Calculated properties

WO(OH)/t-WSi2(112) (Si-terminated) / r2SCAN+rVV10//rev-vdW-DF2 (remark: the same calculation in rev-vdW-DF2 missed its lab check; some starts fell apart, so it may be short-lived) / formation energy (against W(s), H2O(g) and H2(g)) -1.71 eV
interstitial O2 in low-density a-InGaZnO4 (5.53 g/cm³), site adjoining a void, optimized at q = 0 to O2 of spin multiplicity 3, one O with no M–O bond, the other with a 2.38 Å bond to Zn, ε_F at the CBM, chemical potential set by O2 gas / r2SCAN (remark: a learned potential made the glass; not checked against measurements, and a related check on crystals missed; without dispersion; one site in one model) / formation energy (charge 0) 0.55 eV / formation energy (charge -2) 0.24 eV
Ti(CH2)(CH3)Cp2 adsorbed on N/Ti-terminated TiN(100) / optB88-vdW//rev-vdW-DF2 (remark: the same calculation in rev-vdW-DF2 missed its lab check) / formation energy (against Ti(s), CH4(g) and H2(g)) 10.90 eV
SiOCH(CH2N(CH3)2)(CH3) adsorbed on Ni(111) / rev-vdW-DF2 (remark: this method missed its lab check) / formation energy (against CH4(g), NH3(g), H2O(g), SiH4(g) and H2(g)) 1.82 eV
CH3C(CH)CHC(CH2)CH3 on Ru(0001) / optB88-vdW//rev-vdW-DF2 (remark: the same calculation in rev-vdW-DF2 missed its lab check) / formation energy (against CH4(g) and H2(g)) 4.33 eV
Al(C2H5)* on Al/Rh-terminated RhAl(110) / rev-vdW-DF2 (remark: this method missed its lab check) / formation energy (against Al(s), CH4(g) and H2(g)) -0.21 eV
substitutional Cl at the O site in a-InGaZnO with In:Ga:Zn = 2:1:2, O site originally coordinated by Zn (2.01 Å) and three In (2.08, 2.19, 2.24 Å), E_F at the CBM, referenced to ½Cl2 and ½O2 / HSE06 (remark: a learned potential made the glass; not checked against measurements; one site in one model) / formation energy (charge +1) 2.16 eV
CH2CCHCHCHCHCC* on Si-terminated PtSi(011) (setting with b < a < c) / rev-vdW-DF2 (remark: this method missed its lab check) / formation energy (against CH4(g) and H2(g)) 9.70 eV